{"compound": "isolated Al adatom on Rh(111) at an A step (square microfacet)", "method": "r2SCAN+rVV10", "remark": "this method missed its lab check on metal adatoms; the slab's magnetism may be an artefact", "adsorption energy of the adatom attached to the step from the lower terrace, free-atom reference (negative = bound) [eV]": -5.962}
{"compound": "a single Bi adatom at a close-packed step of Au(100)", "method": "r2SCAN+rVV10", "remark": "this method missed its lab check on metal adatoms", "adsorption energy of the adatom attached to the step from the lower terrace, free-atom reference (negative = bound) [eV]": -3.505}
{"compound": "a single Zn adatom at a close-packed step of Mo(110)", "method": "RPBE", "remark": "the same calculation in r2SCAN+rVV10 missed its lab check on metal adatoms", "adsorption energy of the adatom attached to the step from the lower terrace, free-atom reference (negative = bound) [eV]": -1.581}
{"compound": "a single Ta adatom at a B step (with a triangular microfacet) of Pt(111)", "method": "GGA-PBEsol", "remark": "the same calculation in r2SCAN+rVV10 missed its lab check on metal adatoms; the adatom is metastable, as it's lower once it enters or rearranges the surface", "adsorption energy of the adatom attached to the step from the lower terrace, free-atom reference (negative = bound) [eV]": -10.042}